DFT results

clean (1$\bar{1}$02)-oriented α-Al$_2$O$_3$ surface, surface Al atom (bonded to 5 O, and to O of the adsorbate; 0.2 Å below the adsorbate-free surface's top heavy atom) beside intact adsorbed MeOH, 0.82 nm⁻² coverage by r2SCAN on r2SCAN+rVV10 geometries → atoms-in-molecules (AIM) charge on Al in the ground state 2.51 e, q$_{Bader}$(Al) with the core hole (hole charge included) 2.96 e